Task: estimate the optB86b-vdW on r2SCAN geometries result for a Zn-on-Si substitution (ZnSi) in Pd2Si (P-62m, hexagonal) (most stable of the symmetry-inequivalent sites, chemical-potential limits from the pure elements or the onset of spontaneous vacancies, other compounds neglected) (remark: not checked against measurements).
Answer: solution energy of Zn under Pd-rich conditions, relative to bulk Zn -1.48 eV and solution energy of Zn under Si-rich conditions, relative to bulk Zn 0.54 eV

Q: What does HISS give for an Al-on-C substitution (AlC) in 4H-SiC (C(h) site, total magnetization 2 μ_B (q = +1) and 1 μ_B (q = 0)) (remark: the same atoms are lower as another defect; the spin is unsure; such values missed their lab check)?
A: The classical (Franck-Condon) emission energy for radiative electron capture at charge +1 is 1.66 eV, the vertical photoionization energy for electron emission from charge state 0 is 2.51 eV, the vertical emission energy for radiative capture of a hole by the defect in charge state 0 is 1.17 eV and the vertical excitation energy from the VBM to the defect level, initial charge state +1 is 2.02 eV.

Task: estimate the HISS result for Sn on Ga's site with added H near the interface of amorphous HfO2 on amorphous InGa3Zn2O8 (1.2 Å into the amorphous InGa3Zn2O8 from interface 1) (remark: one site in one model; includes a wider rearrangement of the stack; not checked against measurements).
Answer: passivation reaction energy referenced to H2 molecules, with the Fermi level at mid-gap of amorphous InGa3Zn2O8 (negative = exothermic) -2.18 eV

Q: What does PW6B95-D3(BJ)//ωB97X-D3(BJ) give for the gas-phase silylation Ni(EtCp)2 + SiH4 → Ni(EtCp)(SiH3) + EtCpH (EtCpH: 1-ethylcyclopentadiene) (remark: not checked against measurements)?
A: The molar reaction enthalpy ΔrH at T = 298 K is 144.4 kJ/mol.

Q: What does HSE06 ΔSCF on r2SCAN+rVV10 geometries give for a C atom (in C12H29N3Ta; bonded to 2 H, N and C; one of 4 alike) of the adsorbed product of the step O-H* + Ta(NtBu)(NEt2)3 → O-Ta(NtBu)(NEt2)2* + HNEt2 on amorphous Ta2O5 with 4.7 OH groups/nm² (adsorption density 0.79 nm⁻²) (remark: not checked against measurements; one small patch, and a learned potential made the glass; the surface is metastable, as it has a lower form; the product may have lower forms)?
A: The core-level C 1s binding-energy shift (relative to C bonded to 2 H, N and C in gaseous Ta(NtBu)(NEt2)3, a mean over 6 such atoms) is -1.34 eV.

Task: estimate the r2SCAN meta-GGA result for a Zn atom (bonded to 5 O; to 4 O without the defect; 2.25 Å from the defect) at an O vacancy (charge +2; the missing O was bonded to 2 In and 1 Zn; nearest metals Zn at 2.3 Å, In at 2.3 Å, In at 2.5 Å, Zn at 3.0 Å and Zn at 3.1 Å) in a-InZnO (In:Zn = 5:1) (remark: not checked against measurements; a learned potential made the glass; without the cell's charged background, about 0.2 eV higher per unit of positive charge; with the core hole its sign may differ).
Answer: Zn 1s binding energy shift without final-state effects, relative to the Zn average in the defect-free film 0.49 eV and initial-state zinc 1s core-electron binding energy minus that of the same atom without the defect 0.45 eV

Q: What does r2SCAN+rVV10 on rev-vdW-DF2 geometries give for an ordered monolayer of the carboxylic acid C12H24O2 (R-COOH → RCOO* + H*, R = undecyl, H* on a surface anion) on bare GaN(10-10) surface (grafting density 2.43 molecules/nm², 2 per simulation cell) (remark: not checked against measurements)?
A: The energy change per molecule on reaction of the gas with the uncoated surface (negative if energy is released) is -4.48 eV.

Q: What does r2SCAN + T-matrix and Boltzmann transport give for a Cd-on-In substitution (CdIn) in cubic In2O3 (In site with C2 symmetry, charge state -1, free-carrier scattering neglected, defect concentration 1 × 10²⁰ cm⁻³) (remark: this method missed its lab check on dopants that give free carriers; the defect's scattering is probably a little low)?
A: The mode-averaged phonon-defect scattering rate at 0.5 THz with only the interatomic force constants (IFCs) perturbed is 0.0043 ns⁻¹, the mode-averaged phonon-defect scattering rate at 1 THz with only the interatomic force constants (IFCs) perturbed is 0.074 ns⁻¹, the mode-averaged phonon-defect scattering rate at 1.5 THz with only the interatomic force constants (IFCs) perturbed is 0.47 ns⁻¹, the mode-averaged phonon-defect scattering rate at 2 THz with only the interatomic force constants (IFCs) perturbed is 2.4 ns⁻¹, the mode-averaged phonon-defect scattering rate at 3 THz with only the interatomic force constants (IFCs) perturbed is 22 ns⁻¹ and the mode-averaged phonon-defect scattering rate at 4 THz with only the interatomic force constants (IFCs) perturbed is 23 ns⁻¹.

Q: What does HSE06+D3(BJ)//r2SCAN+rVV10 give for a single Au adatom on bare rutile TiO2(110) (unreacted with the surface) (remark: the same calculation in r2SCAN+rVV10 missed its lab check; depends on the slab's thickness)?
A: The Eb = E_slab + E_atom − E_slab+atom is 0.81 eV.

Task: estimate the r2SCAN meta-GGA result for Cu-for-Al substitution at the Σ5 (210)[001] symmetric tilt grain boundary in RuAl of CsCl type (replacing Al at the most open boundary site, coverage of one solute atom per 1.19 nm²) (remark: not checked against measurements).
Answer: E_seg vs. substitutional solute in bulk RuAl (E_seg < 0: segregation favored) -0.35 eV

Task: estimate the RPBE on rescaled r2SCAN geometries result for a suspended 0.95 nm diameter [2-1-10]-oriented nanowire of Al3Ir (P63/mmc, hexagonal) (modeled as a periodic Al15Ir5 cell of 20 atoms).
Answer: electronic density of states at the Fermi energy, N(EF) 0.454 states/(eV atom)

Task: estimate the GGA-PBEsol result for the band of the rock of CH3 bonded to Si (mixed with the antisymmetric Si-C stretch of CH3 bonded to Si; motion of the slab's own bonds; the 2nd highest in wavenumber of 3 such; 6 modes per cell) at the reacting site after the step O-H* + SiMe3(NMe2) → O-SiMe3* + HNMe2 on trimethylsilylated α-cristobalite SiO2(101) (2.4 OSiMe3/nm², 2.4 OH/nm²) (cell area 1.6 nm²) (remark: such values missed their lab check in r2SCAN+rVV10; one of several forms of this termination; the product may have lower forms; less sure, as it couples to atoms that were held).
Answer: intensity-weighted centroid of the harmonic frequencies 753 1/cm

Task: estimate the HSE06-D3//r2SCAN+rVV10 result for AlN(10-10) with one NH2 on each top Al and one H on each top N, with adsorbed BCl3 (adsorbed without dissociation, 1.08/nm²) (remark: not checked against measurements).
Answer: adsorbate binding energy Eb (more negative = stronger binding) -1.88 eV

Task: estimate the RPBE on rescaled r2SCAN geometries result for an additional C atom in a-Ti42C17N41 (in one cell, at the most stable site, with nearby atoms C 1.32, Ti 2.12, Ti 2.13, Ti 2.14, Ti 2.29 Å away, without zero-point energy) (remark: not checked against measurements; a most stable site has a host atom moved to another place, and a lower one may have been missed; a learned potential made the glass).
Answer: lowest-energy-site solution energy per atom vs. diamond 0.52 eV

Q: What does HSE06 hybrid DFT give for a Hf-on-Ge substitution (HfGe) in α-quartz GeO2 (P3121, trigonal) (charge +1, spin 1/2, about C1 symmetry, nucleus: O with 1 Ge at 1.85 Å and 1 Hf at 2.11 Å, with the most spin)?
A: The smallest-magnitude principal value of the ¹⁷O hyperfine tensor is 79.1 MHz, the ¹⁷O A-tensor eigenvalue of intermediate magnitude is 80.6 MHz, the largest-magnitude principal value of the ¹⁷O hyperfine tensor is -303 MHz and the core-polarisation term of the isotropic ¹⁷O HFCC is 108 MHz.

Q: What does RPBE//rev-vdW-DF2 give for N2H4 on Mo(110) with 2.7 preadsorbed N(CH3)2 per nm² (surface cell area 1.12 nm²) (remark: the same calculation in rev-vdW-DF2 missed its lab check on clean surfaces)?
A: The adsorption energy ΔE_ads (exothermic negative) is -0.46 eV and the ΔΔE_ads vs. clean surface (positive = weaker binding) is 0.45 eV.